Relaxed structures from a DFT study of interstitial O near the interface of SiO2 on Si0.75Ge0.25(001) strained to Si

They can include metastable forms and reference structures, such as a clean host or a free molecule. Learned potentials proposed many of the starting structures, and made any amorphous part.

A periodic cell (Ge20H6O70Si113), relaxed in r2SCAN:
209
Lattice="10.8886 0 0 0 10.8886 0 0.5327 0.1803 30.2467" pbc="T T T"
O 2.715 8.31 0.033
Si 3.39 9.81 0.075
Si 1.508 0.976 0.2
O 8.388 2.68 0.299
Si 1.639 7.158 0.533
Si 4.366 4.103 0.615
Si 9.074 9.07 0.745
Si 7.282 1.546 0.763
Si 7.402 7.35 0.801
Si 9.542 3.712 0.851
Si 2.825 5.472 1.812
Si 0.07 8.202 1.942
Si 5.681 2.759 2.014
Si 8.352 5.484 2.01
Si 2.818 0.041 2.106
Si 0.224 2.532 2.132
Si 5.625 8.226 2.059
Si 8.306 10.833 2.113
Si 1.541 4.085 3.295
Si 4.204 6.799 3.256
Si 4.259 1.417 3.353
Si 7.001 4.119 3.388
Si 9.717 6.804 3.389
Si 1.444 9.514 3.368
Si 9.69 1.281 3.468
Si 6.909 9.542 3.474
Si 2.912 2.788 4.723
Ge 5.555 5.446 4.74
Si 2.873 8.157 4.682
Si 8.345 2.74 4.759
Ge 0.167 5.405 4.763
Si 8.357 8.182 4.769
Ge 5.54 10.908 4.822
Ge 0.132 10.821 4.862
Ge 1.547 1.402 6.145
Ge 6.973 1.407 6.188
Si 4.225 4.087 6.18
Si 9.679 4.053 6.169
Ge 1.552 6.817 6.157
Ge 6.964 6.831 6.151
Si 4.165 9.5 6.151
Si 9.65 9.479 6.241
Si 8.324 5.421 7.53
Si 5.56 8.189 7.535
Si 2.864 10.88 7.543
Si 0.146 2.723 7.557
Si 5.585 2.756 7.563
Si 2.894 5.441 7.566
Si 0.154 8.15 7.567
Si 8.316 10.885 7.575
Si 4.21 1.383 8.88
Si 9.663 1.374 8.932
Si 1.529 4.063 8.905
Si 6.975 4.083 8.917
Si 4.226 6.831 8.927
Si 9.67 6.787 8.893
Si 1.508 9.519 8.912
Si 6.93 9.53 8.906
Si 8.309 8.158 10.231
Si 2.9 2.735 10.281
Si 8.323 2.746 10.31
Ge 5.594 5.439 10.306
Ge 11.02 5.398 10.284
Si 2.876 8.203 10.296
Ge 5.54 10.907 10.283
Ge 11.016 10.862 10.313
Ge 1.552 1.372 11.696
Ge 6.908 1.414 11.713
Si 4.234 4.067 11.704
Si 9.674 4.064 11.722
Ge 1.529 6.791 11.682
Ge 6.994 6.831 11.714
Si 9.61 9.472 11.654
Si 4.185 9.569 11.703
Si 10.948 8.101 13.014
Si 5.573 8.235 13.014
Si 8.238 10.822 12.997
Si 11.055 2.718 13.065
Si 2.924 5.431 13.077
Si 8.35 5.43 13.114
Si 5.553 2.782 13.171
Si 2.873 10.904 13.151
Si 9.616 1.289 14.263
Si 1.426 9.43 14.321
Si 1.567 4.06 14.422
Si 4.277 6.886 14.382
Si 6.895 9.528 14.441
Si 6.988 4.135 14.517
Si 9.661 6.801 14.513
Si 4.199 1.422 14.57
Si 10.908 10.753 15.595
Si 8.384 2.65 15.717
Si 2.805 8.154 15.705
Ge 11.101 5.412 15.834
Si 8.287 8.222 15.816
Ge 5.779 5.743 15.851
Ge 5.59 10.917 15.913
Si 3.041 2.978 15.952
O 1.091 0.895 16.29
Si 10.09 3.615 16.995
Si 4.216 4.608 17.091
Si 1.82 6.578 17.142
Si 3.957 9.612 17.088
Si 9.432 9.76 17.109
Si 7.306 1.159 17.165
Si 0.829 2.004 17.444
O 2.335 2.623 17.452
Ge 6.948 7.183 17.505
O 3.037 5.61 17.663
O 8.379 10.905 17.663
H 3.03 10.535 17.8
O 5.025 3.979 18.355
H 9.669 3.98 18.36
O 10.005 8.972 18.431
O 6.804 2.006 18.467
O 1.112 7.219 18.461
Si 5.335 8.566 18.603
O 0.34 1.194 18.757
Si 6.326 3.41 19.117
O 7.558 4.473 19.141
O 9.595 6.425 19.204
Si 10.637 7.68 19.19
Si 8.013 6.028 19.38
O 5.91 9.874 19.434
O 4.756 7.537 19.753
Si 10.919 1.249 20.339
O 5.845 3.13 20.618
O 9.321 1.186 20.665
O 11.035 8.155 20.683
O 0.65 2.632 20.869
Si 5.613 10.435 20.931
O 4.625 0.82 20.999
O 7.726 6.324 20.962
O 0.695 10.801 20.986
O 3.238 3.01 21.199
Si 4.55 7.691 21.359
Si 4.689 2.375 21.454
O 7.021 10.913 21.532
O 1.566 4.998 21.619
Si 10.921 9.465 21.63
O 3.023 7.292 21.703
Si 8.574 0.284 21.8
Si 1.763 3.378 21.766
O 4.909 9.225 21.758
O 9.339 9.746 21.868
O 5.507 6.703 22.196
Si 6.997 6.12 22.4
Si 2.313 6.102 22.538
O 6.95 4.567 22.873
O 5.151 2.562 22.996
O 0.767 9.196 23.033
O 8.694 1.045 23.21
O 1.513 2.843 23.266
O 3.458 5.276 23.332
O 7.71 6.976 23.573
O 1.336 6.723 23.656
Si 6.154 3.523 23.837
H 1.958 3.26 24.012
Si 0.657 8.084 24.198
O 10.015 7.747 24.493
Si 8.052 1.225 24.673
O 7.143 2.565 24.679
O 5.3 4.395 24.904
Si 3.878 5.153 24.879
Si 8.574 7.215 24.919
O 7.179 10.784 25.057
O 2.694 4.235 25.517
O 1.353 8.629 25.53
O 3.995 6.612 25.556
O 9.301 1.462 25.667
O 8.702 5.803 25.718
O 7.935 8.358 25.876
O 5.424 8.853 25.984
Si 6.886 9.571 26.107
H 2.707 10.663 26.191
O 0.73 2.681 26.404
Si 4.509 7.684 26.664
Si 2.073 9.455 26.724
Si 10.109 2.225 26.831
Si 2.019 3.561 26.826
O 9.311 3.597 27.193
Si 8.945 5.181 27.195
O 3.225 8.441 27.311
O 3.132 2.607 27.496
O 7.019 10.254 27.573
O 5.292 4.117 27.664
O 1.638 4.77 27.821
O 5.352 6.814 27.754
O 0.957 9.881 27.828
O 10.177 6.011 27.878
O 10.228 1.132 28.024
O 5.381 1.432 28.021
O 7.584 5.382 28.036
Si 4.543 2.792 28.253
Si 6 5.434 28.315
Si 6.248 0.232 28.697
Si 0.57 5.535 28.756
Si 10.843 10.722 28.785
O 9.746 9.684 29.388
O 3.047 0.216 29.479
O 1.351 6.755 29.472
O 5.355 10.056 29.543
H 7.65 7.259 29.622
O 7.311 0.969 29.659
H 2.011 2.457 29.77
O 4.31 3.123 29.836
O 10.904 4.479 29.834
O 5.754 5.337 29.922
O 0.615 0.393 30.164

A periodic cell (Ge20H6O70Si113), relaxed in HSE06:
209
Lattice="10.8886 0 0 0 10.8886 0 0.5327 0.1803 30.2467" pbc="T T T"
O 2.89 8.049 0.067
O 8.253 2.693 0.274
Si 4.144 9.059 0.367
Si 4.404 4.074 0.635
Si 1.686 7.046 0.588
Si 1.18 1.443 0.763
Si 7.208 1.521 0.792
Si 7.515 7.361 0.775
Si 9.196 9.111 0.764
Si 9.356 3.778 0.856
O 3.62 10.428 1.019
Si 2.811 5.376 1.858
Si 5.622 8.117 1.93
Si 8.317 5.529 2.004
Si 0.147 8.208 1.967
Si 2.679 0.295 2.12
Si 5.665 2.76 2.086
Si 8.288 10.832 2.113
Si 10.816 2.662 2.249
Si 1.464 4.086 3.344
Si 4.191 6.758 3.26
Si 4.178 1.512 3.44
Si 6.979 4.158 3.417
Si 9.709 6.833 3.379
Si 6.815 9.548 3.389
Si 1.456 9.59 3.369
Si 9.555 1.273 3.568
Si 2.873 8.192 4.647
Si 8.277 8.206 4.702
Ge 5.483 0.033 4.79
Si 2.831 2.834 4.795
Si 8.273 2.767 4.814
Ge 0.124 5.441 4.782
Ge 5.512 5.453 4.764
Ge 0.095 10.833 4.872
Ge 1.53 6.864 6.136
Ge 6.935 6.852 6.147
Si 4.143 9.509 6.149
Ge 1.492 1.41 6.182
Ge 6.896 1.416 6.198
Si 4.168 4.127 6.212
Si 9.645 4.072 6.191
Si 9.576 9.487 6.207
Si 8.287 5.44 7.527
Si 5.534 8.208 7.532
Si 10.984 8.169 7.536
Si 2.829 10.88 7.54
Si 10.99 2.743 7.578
Si 5.519 2.769 7.569
Si 2.85 5.491 7.576
Si 8.271 10.901 7.561
Si 4.162 1.39 8.883
Si 9.616 1.385 8.928
Si 1.497 4.087 8.903
Si 6.933 4.094 8.904
Si 9.636 6.801 8.883
Si 4.194 6.861 8.929
Si 1.459 9.526 8.892
Si 6.9 9.546 8.903
Si 8.282 8.172 10.219
Si 2.863 2.752 10.274
Si 8.28 2.759 10.298
Ge 10.985 5.417 10.278
Ge 5.559 5.451 10.293
Si 2.833 8.223 10.284
Ge 5.508 10.921 10.276
Ge 10.978 10.872 10.298
Si 9.582 9.479 11.645
Ge 1.518 1.381 11.681
Ge 6.877 1.426 11.708
Si 4.205 4.076 11.692
Si 9.639 4.073 11.706
Ge 1.501 6.804 11.676
Ge 6.965 6.841 11.697
Si 4.147 9.582 11.689
Si 11.021 2.727 13.043
Si 10.922 8.114 13.006
Si 5.539 8.245 12.991
Si 8.212 10.827 12.983
Si 2.901 5.44 13.063
Si 8.321 5.438 13.095
Si 2.843 10.915 13.137
Si 5.521 2.792 13.16
Si 9.596 1.294 14.243
Si 1.408 9.438 14.312
Si 1.541 4.063 14.393
Si 4.257 6.892 14.363
Si 6.864 9.531 14.419
Si 6.964 4.14 14.497
Si 9.633 6.806 14.491
Si 4.172 1.426 14.553
Si 10.885 10.759 15.578
Si 8.363 2.654 15.686
Si 2.796 8.163 15.69
Ge 11.079 5.413 15.8
Ge 5.763 5.751 15.832
Si 8.254 8.222 15.789
Si 3.014 2.985 15.922
Ge 5.566 10.919 15.893
O 1.062 0.886 16.296
Si 10.069 3.614 16.962
Si 7.288 1.164 17.133
Si 4.195 4.609 17.064
Si 1.804 6.576 17.104
Si 3.95 9.61 17.088
Si 9.402 9.758 17.075
Si 0.812 2.012 17.43
O 2.313 2.634 17.418
Ge 6.933 7.181 17.491
O 3.016 5.61 17.629
O 8.358 10.909 17.625
H 3.021 10.532 17.794
O 5.007 3.98 18.325
H 9.637 3.986 18.321
O 6.786 2.016 18.428
O 1.091 7.223 18.413
O 9.979 8.963 18.387
Si 5.335 8.566 18.605
O 0.351 1.235 18.768
Si 6.303 3.409 19.089
O 7.534 4.472 19.123
Si 10.622 7.679 19.146
O 9.587 6.421 19.169
Si 8.011 6.018 19.361
O 5.926 9.857 19.446
O 4.767 7.534 19.755
Si 10.938 1.242 20.347
O 5.824 3.117 20.587
O 11.036 8.152 20.633
O 9.342 1.165 20.665
O 0.664 2.605 20.923
O 7.759 6.302 20.949
Si 5.647 10.408 20.947
O 4.658 0.788 21.016
O 0.714 10.782 20.965
O 3.251 2.956 21.25
Si 4.587 7.666 21.362
Si 4.715 2.343 21.461
O 7.055 10.887 21.547
Si 10.943 9.443 21.6
O 1.599 4.961 21.669
O 3.072 7.241 21.718
Si 8.609 0.262 21.802
Si 1.783 3.34 21.815
O 4.945 9.197 21.771
O 9.368 9.726 21.861
O 5.555 6.681 22.186
Si 7.042 6.098 22.39
Si 2.37 6.062 22.568
O 6.993 4.545 22.86
O 5.224 2.526 22.986
O 0.801 9.149 22.991
O 8.77 1.024 23.207
O 1.534 2.809 23.316
O 3.505 5.22 23.355
O 7.756 6.943 23.569
O 1.425 6.709 23.694
Si 6.219 3.49 23.825
H 1.966 3.236 24.058
Si 0.705 8.066 24.18
O 10.073 7.684 24.462
Si 8.128 1.206 24.667
O 7.224 2.547 24.66
O 5.361 4.336 24.905
Si 3.959 5.123 24.892
Si 8.627 7.191 24.905
O 7.241 10.768 25.013
O 4.134 6.6 25.507
O 1.358 8.667 25.51
O 2.783 4.255 25.601
O 9.359 1.426 25.69
O 8.731 5.798 25.736
O 8.023 8.364 25.845
O 5.525 8.841 26.025
Si 6.979 9.574 26.088
H 2.878 10.601 26.088
O 0.791 2.692 26.361
Si 4.601 7.652 26.649
Si 2.184 9.443 26.661
Si 10.186 2.221 26.82
Si 2.062 3.554 26.866
O 9.371 3.584 27.171
Si 8.981 5.159 27.2
O 3.279 8.377 27.244
O 7.153 10.323 27.517
O 3.138 2.585 27.576
O 5.356 4.041 27.676
O 5.398 6.75 27.746
O 1.163 9.967 27.808
O 1.627 4.715 27.889
O 10.198 5.992 27.9
O 10.376 1.175 28.046
O 5.322 1.321 28.04
O 7.621 5.327 28.051
Si 4.583 2.738 28.278
Si 6.038 5.375 28.323
Si 6.244 11.018 28.659
Si 0.555 5.488 28.81
Si 11.086 10.807 28.797
O 5.377 9.774 29.243
O 1.346 6.687 29.547
O 9.997 9.794 29.452
H 7.751 7.283 29.595
O 7.167 0.856 29.763
O 4.418 3.075 29.854
O 10.832 4.446 29.87
O 5.764 5.319 29.928
O 1.03 0.475 30.059
H 2.275 2.639 30.114

A periodic cell (Ge20H6O70Si113, charge +1, net moment 1 μB), relaxed in HSE06:
209
Lattice="10.8886 0 0 0 10.8886 0 0.5327 0.1803 30.2467" pbc="T T T"
O 2.888 8.053 0.066
O 8.256 2.691 0.276
Si 4.146 9.06 0.354
Si 4.403 4.075 0.616
Si 1.684 7.049 0.572
Si 1.176 1.437 0.746
Si 9.19 9.109 0.747
Si 7.207 1.52 0.779
Si 9.36 3.777 0.846
Si 7.514 7.354 0.762
O 3.63 10.426 1.02
Si 2.812 5.378 1.852
Si 5.622 8.113 1.917
Si 8.316 5.526 1.999
Si 0.143 8.21 1.96
Si 2.679 0.294 2.107
Si 5.662 2.762 2.08
Si 8.288 10.83 2.11
Si 10.823 2.662 2.241
Si 4.192 6.76 3.247
Si 1.465 4.087 3.332
Si 4.174 1.515 3.428
Si 6.977 4.158 3.406
Si 9.708 6.833 3.368
Si 6.813 9.545 3.376
Si 1.453 9.591 3.357
Si 9.555 1.278 3.555
Si 2.873 8.192 4.644
Si 8.275 8.206 4.701
Ge 5.482 0.035 4.783
Si 2.83 2.835 4.794
Si 8.271 2.769 4.814
Ge 0.124 5.441 4.779
Ge 5.51 5.458 4.761
Ge 0.095 10.831 4.868
Ge 1.53 6.863 6.127
Ge 6.933 6.852 6.141
Si 4.144 9.512 6.139
Ge 1.488 1.41 6.173
Ge 6.894 1.413 6.189
Si 4.169 4.13 6.202
Si 9.646 4.075 6.183
Si 9.575 9.489 6.199
Si 8.288 5.442 7.532
Si 5.531 8.21 7.536
Si 10.986 8.171 7.54
Si 2.83 10.88 7.543
Si 10.989 2.744 7.582
Si 5.519 2.772 7.573
Si 2.849 5.492 7.58
Si 8.268 10.901 7.566
Si 4.161 1.392 8.879
Si 9.615 1.385 8.925
Si 1.498 4.087 8.9
Si 6.934 4.094 8.902
Si 9.637 6.803 8.881
Si 4.193 6.862 8.927
Si 1.461 9.526 8.89
Si 6.899 9.545 8.901
Si 8.281 8.172 10.229
Si 2.863 2.752 10.285
Si 8.279 2.759 10.308
Ge 10.987 5.42 10.287
Ge 5.56 5.453 10.303
Si 2.832 8.222 10.296
Ge 5.507 10.923 10.284
Ge 10.979 10.874 10.306
Si 9.583 9.48 11.648
Ge 1.519 1.379 11.685
Ge 6.875 1.428 11.712
Si 4.207 4.077 11.696
Si 9.64 4.074 11.708
Ge 1.503 6.802 11.683
Ge 6.966 6.841 11.704
Si 4.147 9.583 11.693
Si 10.922 8.114 13.019
Si 5.54 8.246 13.005
Si 8.211 10.827 12.993
Si 11.021 2.727 13.056
Si 2.902 5.439 13.077
Si 8.323 5.438 13.108
Si 2.844 10.916 13.149
Si 5.522 2.794 13.174
Si 9.594 1.294 14.249
Si 1.411 9.437 14.32
Si 1.543 4.061 14.403
Si 4.258 6.891 14.374
Si 6.867 9.531 14.429
Si 6.966 4.142 14.508
Si 9.635 6.806 14.502
Si 4.173 1.427 14.561
Si 10.886 10.76 15.587
Si 8.367 2.654 15.699
Si 2.798 8.163 15.702
Ge 11.081 5.412 15.814
Ge 5.767 5.756 15.846
Si 8.257 8.223 15.803
Si 3.017 2.985 15.938
Ge 5.567 10.919 15.904
O 1.062 0.901 16.283
Si 10.071 3.615 16.977
Si 7.289 1.165 17.147
Si 4.2 4.61 17.079
Si 1.806 6.578 17.119
Si 3.951 9.612 17.096
Si 9.407 9.759 17.091
Si 0.813 2.008 17.441
O 2.314 2.631 17.427
Ge 6.938 7.182 17.505
O 3.018 5.61 17.636
O 8.359 10.909 17.63
H 3.016 10.537 17.79
O 5.013 3.981 18.333
H 9.636 3.992 18.331
O 6.787 2.018 18.436
O 1.093 7.226 18.422
O 9.983 8.961 18.396
Si 5.335 8.569 18.615
O 0.349 1.213 18.762
Si 6.306 3.409 19.104
O 7.538 4.473 19.126
O 9.59 6.42 19.172
Si 10.625 7.679 19.163
Si 8.017 6.015 19.375
O 5.924 9.862 19.447
O 4.762 7.533 19.752
Si 10.941 1.235 20.347
O 5.827 3.117 20.597
O 11.036 8.154 20.646
O 9.345 1.159 20.661
O 0.668 2.607 20.899
O 4.661 0.788 21.023
O 7.764 6.304 20.958
Si 5.649 10.407 20.954
O 0.721 10.781 20.97
O 3.252 2.955 21.25
Si 4.582 7.663 21.363
Si 4.714 2.342 21.47
O 7.061 10.88 21.547
Si 10.951 9.447 21.615
O 1.598 4.961 21.658
O 3.066 7.242 21.714
Si 8.612 0.264 21.806
Si 1.78 3.34 21.804
O 4.948 9.191 21.771
O 9.377 9.731 21.878
O 5.548 6.67 22.176
Si 7.036 6.094 22.396
Si 2.367 6.059 22.562
O 6.995 4.541 22.862
O 5.221 2.526 22.995
O 0.813 9.15 23.001
O 8.766 1.04 23.203
O 1.517 2.807 23.302
O 3.503 5.217 23.347
O 7.735 6.946 23.576
O 1.422 6.702 23.691
Si 6.218 3.491 23.83
H 1.959 3.221 24.045
Si 0.701 8.056 24.181
O 10.065 7.678 24.441
Si 8.126 1.21 24.665
O 7.221 2.549 24.671
O 5.361 4.343 24.906
Si 3.957 5.127 24.884
Si 8.624 7.191 24.901
O 7.245 10.766 25.006
O 4.131 6.605 25.498
O 1.339 8.642 25.526
O 2.783 4.26 25.597
O 9.358 1.423 25.691
O 8.73 5.796 25.731
O 8.029 8.364 25.849
O 5.528 8.843 26.022
Si 6.984 9.573 26.08
H 2.86 10.591 26.068
O 0.79 2.693 26.355
Si 4.601 7.655 26.639
Si 2.178 9.434 26.655
Si 10.186 2.222 26.814
Si 2.061 3.555 26.855
O 9.373 3.583 27.175
Si 8.979 5.158 27.193
O 3.283 8.38 27.243
O 7.158 10.324 27.511
O 3.135 2.584 27.57
O 5.357 4.039 27.675
O 5.395 6.751 27.74
O 1.169 9.963 27.814
O 1.629 4.712 27.887
O 10.194 5.993 27.898
O 10.38 1.178 28.047
O 5.321 1.321 28.04
O 7.623 5.328 28.051
Si 4.58 2.738 28.268
Si 6.038 5.377 28.311
Si 6.246 11.018 28.646
Si 0.555 5.488 28.797
Si 11.083 10.804 28.787
O 5.38 9.773 29.236
O 9.988 9.79 29.441
O 1.345 6.688 29.539
H 7.75 7.273 29.584
O 7.166 0.852 29.761
O 4.411 3.074 29.849
O 10.837 4.453 29.871
O 5.764 5.322 29.921
O 1.011 0.46 30.071
H 2.266 2.627 30.088
